Computed values

Task: estimate the rev-vdW-DF2 result for SiF/Ir(211) (slab cell with a surface area of 1.09 nm²).
Answer: average formation energy per adsorbate at a coverage of 0.9 nm⁻², relative to gas-phase HF, SiH<sub>4</sub> and H<sub>2</sub> -4.03 eV, average formation energy per adsorbate at a coverage of 3.7 nm⁻², relative to gas-phase HF, SiH<sub>4</sub> and H<sub>2</sub> -3.81 eV, average formation energy per adsorbate at a coverage of 4.6 nm⁻², relative to gas-phase HF, SiH<sub>4</sub> and H<sub>2</sub> -3.69 eV, average formation energy per adsorbate at a coverage of 5.5 nm⁻², relative to gas-phase HF, SiH<sub>4</sub> and H<sub>2</sub> -3.59 eV, average formation energy per adsorbate at a coverage of 7.3 nm⁻², relative to gas-phase HF, SiH<sub>4</sub> and H<sub>2</sub> -3.40 eV and average formation energy per adsorbate at a coverage of 9.1 nm⁻², relative to gas-phase HF, SiH<sub>4</sub> and H<sub>2</sub> -3.20 eV

Task: estimate the rev-vdW-DF2 result for an overlayer of CN on the Mo/N-terminated (001) surface of β-Mo<sub>2</sub>N (slab cell with a surface area of 1.08 nm²) (remark: not checked against measurements; the surface itself rearranges; at best metastable in rev-vdW-DF2; a forced packing, past saturation).
Answer: average formation energy per adsorbate at a coverage of 14.8 nm⁻², relative to gas-phase CH<sub>4</sub>, NH<sub>3</sub> and H<sub>2</sub> 3.13 eV

Q: What does r²SCAN+rVV10//rev-vdW-DF2 give for SiF/IrSi(011), Si-terminated (axes b < a < c) (slab cell with a surface area of 1.57 nm²) (remark: not checked against measurements)?
A: The average formation energy per adsorbate at a coverage of 10.2 nm⁻², relative to gas-phase HF, SiH<sub>4</sub> and H<sub>2</sub> is -1.81 eV.

Task: estimate the r²SCAN+rVV10//rev-vdW-DF2 result for an adlayer of Me-amd on Ru/Si-terminated CsCl-type RuSi(110) (0.97 nm² cell, Me-amd: N,N'-dimethylacetamidinate) (remark: not checked against measurements).
Answer: average formation energy per adsorbate at a coverage of 1.0 nm⁻², relative to gas-phase CH<sub>4</sub>, NH<sub>3</sub> and H<sub>2</sub> 3.63 eV, average formation energy per adsorbate at a coverage of 2.1 nm⁻², relative to gas-phase CH<sub>4</sub>, NH<sub>3</sub> and H<sub>2</sub> 3.65 eV, average formation energy per adsorbate at a coverage of 3.1 nm⁻², relative to gas-phase CH<sub>4</sub>, NH<sub>3</sub> and H<sub>2</sub> 3.81 eV and average formation energy per adsorbate at a coverage of 4.1 nm⁻², relative to gas-phase CH<sub>4</sub>, NH<sub>3</sub> and H<sub>2</sub> 4.37 eV

Q: What does optB88-vdW//rev-vdW-DF2 give for CHC/Mo(321) (slab cell with a surface area of 1.11 nm²)?
A: The E<sub>form</sub> per adsorbate (mean, 9.0 nm⁻², reference states CH<sub>4</sub>(g), H<sub>2</sub>(g)) is 1.97 eV and the E<sub>form</sub> per adsorbate (mean, 10.8 nm⁻², reference states CH<sub>4</sub>(g), H<sub>2</sub>(g)) is 2.34 eV.

Q: What does optB88-vdW//rev-vdW-DF2 give for CN-covered Al-terminated RuAl(100) (slab cell with a surface area of 1.07 nm²) (remark: not checked against measurements; at best metastable in rev-vdW-DF2; may be far too high, as forms that rebuild the surface were set aside)?
A: The average formation energy per adsorbate at a coverage of 14.9 nm⁻², relative to gas-phase CH<sub>4</sub>, NH<sub>3</sub> and H<sub>2</sub> is 3.06 eV.

Task: estimate the rev-vdW-DF2 result for an adlayer of dmap on Ni/Si-terminated NiSi(111) (1.54 nm² cell, dmap: 1-dimethylamino-2-propoxide) (remark: not checked against measurements; lies above a mixture of thinner and denser layers in rev-vdW-DF2).
Answer: ΔE<sub>f</sub> per adsorbate at θ = 3.2 nm⁻² (ref. CH<sub>4</sub>(g), H<sub>2</sub>O(g), NH<sub>3</sub>(g), H<sub>2</sub>(g)) 3.01 eV

Q: What does optB88-vdW//rev-vdW-DF2 give for an atomic Zr adlayer on the Si-terminated ZrSi<sub>2</sub>(021) surface (c < a < b) (slab cell with a surface area of 0.92 nm²) (remark: not checked against measurements; at best metastable in rev-vdW-DF2; lies above a mixture of thinner and denser layers in rev-vdW-DF2)?
A: The ΔE<sub>f</sub> per adsorbate at 2.2 nm^-2 vs. Zr(s), mean is -0.20 eV.

Task: estimate the rev-vdW-DF2 result for C<sub>2</sub>H<sub>5</sub>/Pt(111) (slab cell with a surface area of 1.29 nm²) (remark: a forced packing, past saturation).
Answer: E<sub>form</sub> per adsorbate (mean, 10.1 nm⁻², reference states CH<sub>4</sub>(g), H<sub>2</sub>(g)) 2.12 eV

Q: What does r²SCAN+rVV10//rev-vdW-DF2 give for an adlayer of TiCp on Si-terminated C49-TiSi2(021) (axes a < c < b) (slab cell with a surface area of 1.36 nm²) (remark: not checked against measurements; lies above a mixture of thinner and denser layers in rev-vdW-DF2; may be too high, as it was run without spin)?
A: The integral formation energy per adsorbate at 3.7 nm⁻², Ti(s)/CH<sub>4</sub>(g)/H<sub>2</sub>(g) references is 4.29 eV.

Task: estimate the optB88-vdW//rev-vdW-DF2 result for θ-CuAl<sub>2</sub>(001) slab with Al termination and a CH<sub>3</sub>O adsorbate layer (slab cell with a surface area of 1.46 nm²) (remark: not checked against measurements; the surface itself rearranges).
Answer: average formation energy per adsorbate at a coverage of 5.5 nm⁻², relative to gas-phase CH<sub>4</sub>, H<sub>2</sub>O and H<sub>2</sub> -0.55 eV and average formation energy per adsorbate at a coverage of 8.2 nm⁻², relative to gas-phase CH<sub>4</sub>, H<sub>2</sub>O and H<sub>2</sub> -0.56 eV

Q: What does RPBE//rev-vdW-DF2 give for an adlayer of atomic P on Ru(0001) (1.02 nm² cell) (remark: at best metastable in rev-vdW-DF2; a forced packing, past saturation)?
A: The E<sub>form</sub> per adsorbate (mean, 16.7 nm⁻², reference states PH<sub>3</sub>(g), H<sub>2</sub>(g)) is -0.57 eV and the E<sub>form</sub> per adsorbate (mean, 17.7 nm⁻², reference states PH<sub>3</sub>(g), H<sub>2</sub>(g)) is -0.46 eV.

Q: What does r²SCAN+rVV10//rev-vdW-DF2 give for an adlayer of CH3O on Co/Si-terminated CoSi(100) (1.17 nm² cell) (remark: not checked against measurements; the energy of spin polarization is rev-vdW-DF2's; the slab's lower magnetic state isn't used)?
A: The average formation energy per adsorbate at a coverage of 0.9 nm⁻², relative to gas-phase CH<sub>4</sub>, H<sub>2</sub>O and H<sub>2</sub> is 0.12 eV and the average formation energy per adsorbate at a coverage of 6.0 nm⁻², relative to gas-phase CH<sub>4</sub>, H<sub>2</sub>O and H<sub>2</sub> is 0.31 eV.

Q: What does RPBE//rev-vdW-DF2 give for an adlayer of EtCp on Al/Ir-terminated IrAl(110) (1.79 nm² cell) (remark: not checked against measurements)?
A: The E<sub>form</sub> per adsorbate (mean, 0.6 nm⁻², reference states CH<sub>4</sub>(g), H<sub>2</sub>(g)) is 7.93 eV, the E<sub>form</sub> per adsorbate (mean, 1.1 nm⁻², reference states CH<sub>4</sub>(g), H<sub>2</sub>(g)) is 8.06 eV, the E<sub>form</sub> per adsorbate (mean, 1.7 nm⁻², reference states CH<sub>4</sub>(g), H<sub>2</sub>(g)) is 8.02 eV, the E<sub>form</sub> per adsorbate (mean, 2.2 nm⁻², reference states CH<sub>4</sub>(g), H<sub>2</sub>(g)) is 8.16 eV, the E<sub>form</sub> per adsorbate (mean, 2.8 nm⁻², reference states CH<sub>4</sub>(g), H<sub>2</sub>(g)) is 8.46 eV and the E<sub>form</sub> per adsorbate (mean, 3.9 nm⁻², reference states CH<sub>4</sub>(g), H<sub>2</sub>(g)) is 8.77 eV.

Q: What does r²SCAN+rVV10//rev-vdW-DF2 give for adsorbed layer of N atoms on Si-terminated CoSi<sub>2</sub>(111) (slab cell with a surface area of 1.12 nm²) (remark: not checked against measurements; the surface itself rearranges; at best metastable in rev-vdW-DF2; lies above a mixture of thinner and denser layers in rev-vdW-DF2; may be too high, as it was run without spin)?
A: The average formation energy per adsorbate at a coverage of 5.4 nm⁻², relative to gas-phase N<sub>2</sub> is -0.02 eV.

Task: estimate the rev-vdW-DF2 result for the CHC adlayer on Mo/Si-terminated t-MoSi<sub>2</sub>(110) (slab cell with a surface area of 1.25 nm²) (remark: not checked against measurements; the surface itself rearranges; at best metastable in rev-vdW-DF2).
Answer: E<sub>form</sub> per adsorbate (mean, 9.6 nm⁻², reference states CH<sub>4</sub>(g), H<sub>2</sub>(g)) 3.83 eV

Task: estimate the optB88-vdW//rev-vdW-DF2 result for an adlayer of RhCp on Si-terminated MnP-type RhSi(011) (axes b < a < c) (1.58 nm² cell) (remark: not checked against measurements).
Answer: integral formation energy per adsorbate at 0.6 nm⁻², Rh(s)/CH<sub>4</sub>(g)/H<sub>2</sub>(g) references 4.45 eV, integral formation energy per adsorbate at 1.3 nm⁻², Rh(s)/CH<sub>4</sub>(g)/H<sub>2</sub>(g) references 4.42 eV, integral formation energy per adsorbate at 1.9 nm⁻², Rh(s)/CH<sub>4</sub>(g)/H<sub>2</sub>(g) references 4.39 eV, integral formation energy per adsorbate at 2.5 nm⁻², Rh(s)/CH<sub>4</sub>(g)/H<sub>2</sub>(g) references 4.35 eV, integral formation energy per adsorbate at 3.2 nm⁻², Rh(s)/CH<sub>4</sub>(g)/H<sub>2</sub>(g) references 4.61 eV and integral formation energy per adsorbate at 3.8 nm⁻², Rh(s)/CH<sub>4</sub>(g)/H<sub>2</sub>(g) references 4.89 eV

Q: What does RPBE//rev-vdW-DF2 give for a surface-bound NH<sub>2</sub> layer on (010)-oriented ScSi with scandium–silicon termination (unit cell with c < a < b) (slab cell with a surface area of 1.16 nm²) (remark: not checked against measurements; the surface itself rearranges)?
A: The E<sub>form</sub> per adsorbate (mean, 8.6 nm⁻², reference states NH<sub>3</sub>(g), H<sub>2</sub>(g)) is -0.53 eV and the E<sub>form</sub> per adsorbate (mean, 10.3 nm⁻², reference states NH<sub>3</sub>(g), H<sub>2</sub>(g)) is -0.37 eV.

Task: estimate the r²SCAN+rVV10//rev-vdW-DF2 result for NH adlayer on the Al/Ni-terminated NiAl(110) surface (slab cell with a surface area of 0.94 nm²) (remark: not checked against measurements).
Answer: E<sub>form</sub> per adsorbate (mean, 1.1 nm⁻², reference states NH<sub>3</sub>(g), H<sub>2</sub>(g)) -0.35 eV, E<sub>form</sub> per adsorbate (mean, 6.4 nm⁻², reference states NH<sub>3</sub>(g), H<sub>2</sub>(g)) -0.46 eV and E<sub>form</sub> per adsorbate (mean, 8.5 nm⁻², reference states NH<sub>3</sub>(g), H<sub>2</sub>(g)) -0.47 eV

Task: estimate the rev-vdW-DF2 result for N adlayer on the W(110) surface (slab cell with a surface area of 1.14 nm²).
Answer: average formation energy per adsorbate at a coverage of 14.1 nm⁻², relative to gas-phase N<sub>2</sub> -1.37 eV

Task: estimate the optB88-vdW//rev-vdW-DF2 result for adsorbed layer of Br atoms on Si-terminated NbSi<sub>2</sub>(10-12) (slab cell with a surface area of 1.53 nm²) (remark: not checked against measurements).
Answer: average formation energy per adsorbate at a coverage of 0.7 nm⁻², relative to gas-phase Br<sub>2</sub> -2.00 eV, average formation energy per adsorbate at a coverage of 2.6 nm⁻², relative to gas-phase Br<sub>2</sub> -2.02 eV, average formation energy per adsorbate at a coverage of 3.9 nm⁻², relative to gas-phase Br<sub>2</sub> -1.99 eV and average formation energy per adsorbate at a coverage of 5.2 nm⁻², relative to gas-phase Br<sub>2</sub> -1.96 eV

Q: What does r²SCAN+rVV10//rev-vdW-DF2 give for an adlayer of SiF on Si-terminated TiSi(210) (axes b < c < a) (0.97 nm² cell) (remark: not checked against measurements)?
A: The average formation energy per adsorbate at a coverage of 1.0 nm⁻², relative to gas-phase HF, SiH<sub>4</sub> and H<sub>2</sub> is -0.97 eV, the average formation energy per adsorbate at a coverage of 6.2 nm⁻², relative to gas-phase HF, SiH<sub>4</sub> and H<sub>2</sub> is -1.55 eV, the average formation energy per adsorbate at a coverage of 8.2 nm⁻², relative to gas-phase HF, SiH<sub>4</sub> and H<sub>2</sub> is -1.50 eV, the average formation energy per adsorbate at a coverage of 10.3 nm⁻², relative to gas-phase HF, SiH<sub>4</sub> and H<sub>2</sub> is -1.47 eV, the average formation energy per adsorbate at a coverage of 12.3 nm⁻², relative to gas-phase HF, SiH<sub>4</sub> and H<sub>2</sub> is -1.38 eV and the average formation energy per adsorbate at a coverage of 13.3 nm⁻², relative to gas-phase HF, SiH<sub>4</sub> and H<sub>2</sub> is -1.28 eV.

Q: What does r²SCAN+rVV10//rev-vdW-DF2 give for adsorbed layer of N atoms on Si-terminated Mo<sub>5</sub>Si<sub>3</sub>(110) (slab cell with a surface area of 1.01 nm²) (remark: not checked against measurements; the surface itself rearranges)?
A: The average formation energy per adsorbate at a coverage of 14.9 nm⁻², relative to gas-phase N<sub>2</sub> is -0.89 eV and the average formation energy per adsorbate at a coverage of 17.9 nm⁻², relative to gas-phase N<sub>2</sub> is -0.78 eV.

Task: estimate the RPBE//rev-vdW-DF2 result for the CN adlayer on the Si-terminated HfSi(210) surface (b < c < a) (slab cell with a surface area of 1.07 nm²) (remark: not checked against measurements; the surface itself rearranges; at best metastable in rev-vdW-DF2; may be far too high, as forms that rebuild the surface were set aside).
Answer: average formation energy per adsorbate at a coverage of 11.2 nm⁻², relative to gas-phase CH<sub>4</sub>, NH<sub>3</sub> and H<sub>2</sub> 3.40 eV

Q: What does r²SCAN+rVV10//rev-vdW-DF2 give for an adlayer of iPr-amd on Ni(111) (1.32 nm² cell, iPr-amd: N,N'-diisopropylacetamidinate) (remark: not checked against measurements; its magnetic state may differ from rev-vdW-DF2's)?
A: The average formation energy per adsorbate at a coverage of 2.3 nm⁻², relative to gas-phase CH<sub>4</sub>, NH<sub>3</sub> and H<sub>2</sub> is 6.78 eV.

Task: estimate the rev-vdW-DF2 result for adsorbed layer of P atoms on Si-terminated Mo<sub>3</sub>Si(110) (slab cell with a surface area of 1.35 nm²) (remark: not checked against measurements).
Answer: E<sub>form</sub> per adsorbate (mean, 13.3 nm⁻², reference states PH<sub>3</sub>(g), H<sub>2</sub>(g)) -0.66 eV and E<sub>form</sub> per adsorbate (mean, 14.8 nm⁻², reference states PH<sub>3</sub>(g), H<sub>2</sub>(g)) -0.55 eV

Task: estimate the r²SCAN+rVV10//rev-vdW-DF2 result for an adlayer of acac on Rh(211) (1.78 nm² cell, acac: acetylacetonate) (remark: not checked against measurements; a forced packing, past saturation; the slab's lower magnetic state isn't used).
Answer: average formation energy per adsorbate at a coverage of 4.5 nm⁻², relative to gas-phase CH<sub>4</sub>, H<sub>2</sub>O and H<sub>2</sub> 5.36 eV

Task: estimate the optB88-vdW//rev-vdW-DF2 result for an adlayer of dmap on Si-terminated NiSi2(111) (1.54 nm² cell, dmap: 1-dimethylamino-2-propoxide) (remark: not checked against measurements).
Answer: ΔE<sub>f</sub> per adsorbate at θ = 4.6 nm⁻² (ref. CH<sub>4</sub>(g), H<sub>2</sub>O(g), NH<sub>3</sub>(g), H<sub>2</sub>(g)) 3.33 eV

Q: What does r²SCAN+rVV10//rev-vdW-DF2 give for an adlayer of CN on Al/Rh-terminated RhAl(110) (1.01 nm² cell) (remark: not checked against measurements; may be far too high, as forms that rebuild the surface were set aside)?
A: The average formation energy per adsorbate at a coverage of 11.9 nm⁻², relative to gas-phase CH<sub>4</sub>, NH<sub>3</sub> and H<sub>2</sub> is 3.45 eV and the average formation energy per adsorbate at a coverage of 13.8 nm⁻², relative to gas-phase CH<sub>4</sub>, NH<sub>3</sub> and H<sub>2</sub> is 3.94 eV.

Task: estimate the rev-vdW-DF2 result for CH<sub>3</sub>O adlayer on the N/Ti-terminated TiN(100) surface (slab cell with a surface area of 1.07 nm²) (remark: not checked against measurements).
Answer: average formation energy per adsorbate at a coverage of 0.9 nm⁻², relative to gas-phase CH<sub>4</sub>, H<sub>2</sub>O and H<sub>2</sub> -0.02 eV, average formation energy per adsorbate at a coverage of 1.9 nm⁻², relative to gas-phase CH<sub>4</sub>, H<sub>2</sub>O and H<sub>2</sub> -0.05 eV, average formation energy per adsorbate at a coverage of 3.7 nm⁻², relative to gas-phase CH<sub>4</sub>, H<sub>2</sub>O and H<sub>2</sub> -0.08 eV, average formation energy per adsorbate at a coverage of 5.6 nm⁻², relative to gas-phase CH<sub>4</sub>, H<sub>2</sub>O and H<sub>2</sub> -0.08 eV, average formation energy per adsorbate at a coverage of 6.5 nm⁻², relative to gas-phase CH<sub>4</sub>, H<sub>2</sub>O and H<sub>2</sub> -0.08 eV and average formation energy per adsorbate at a coverage of 8.4 nm⁻², relative to gas-phase CH<sub>4</sub>, H<sub>2</sub>O and H<sub>2</sub> -0.02 eV

Task: estimate the rev-vdW-DF2 result for surface-bound SiCl on the Si-terminated (112) plane of tetragonal-phase WSi<sub>2</sub> (slab cell with a surface area of 1.24 nm²) (remark: not checked against measurements).
Answer: average formation energy per adsorbate at a coverage of 0.8 nm⁻², relative to gas-phase SiH<sub>4</sub>, HCl and H<sub>2</sub> -1.12 eV, average formation energy per adsorbate at a coverage of 3.2 nm⁻², relative to gas-phase SiH<sub>4</sub>, HCl and H<sub>2</sub> -1.32 eV and average formation energy per adsorbate at a coverage of 8.0 nm⁻², relative to gas-phase SiH<sub>4</sub>, HCl and H<sub>2</sub> -1.24 eV